{"compound": "Ti2WCu3", "space_group": "P3m1", "system": "at 15 GPa", "method": "RPBE", "density of states within about 0.2 eV of the Fermi level [states/eV per atom]": 0.932}
{"compound": "AuCuI2", "space_group": "R3m", "method": "PBEsol", "lowest optical phonon at the zone centre (negative if imaginary) [cm⁻¹]": 19.17}